hexagonal aluminum nitride (AlN) in P6₃mc, WZ structure, constant hydrostatic P = 8 GPa, (0001)[11̄00] shear loading, other σij relaxed, stress and strain referenced to the unsheared crystal at P
functional: PBEsol
remark: not checked against measurements
theoretical strength in shear τth (first local maximum of the Cauchy stress): 17.6 GPa
shear strain (engineering) at peak stress: 26.1 %